* F-terminated m-ZrO2(-111) (18.0 F nm⁻²), reaction Zr* + F* + CF3COOH(g) → Zr(CF3COO)* + HF(g) at a top Zr atom (originally bonded to 6 F; already out on the surface, 6.4 Å from its lattice site), with surface reconstruction, 1.33 nm² surface cell: r2SCAN+rVV10 (remark: not checked against measurements; a state may be metastable; the surface has many rebuilt forms, and lower ones may exist; the surface is metastable, as it has a lower form) reaction energy of the ligand's uptake -0.33 eV